Computed values

r²SCAN run on amorphous InGaZnO4 of low density (5.53 g/cm³), Zn atom (bonded to 4 O; to 5 O without the defect; 3.44 Å from the defect) at an O vacancy (charge 0; the missing O was bonded to 2 In and 1 Zn; nearest metals In at 1.6 Å, In at 1.9 Å, Zn at 3.4 Å, Zn at 3.4 Å and Zn at 3.5 Å) (remark: not checked against measurements; a learned potential made the glass; with the core hole its sign may differ) finished: ΔEB(Zn 1s, initial state) with respect to the pristine-film Zn average = 0.28 eV, initial-state Zn 1s core-level binding energy shift relative to the same atom in the defect-free structure = 0.28 eV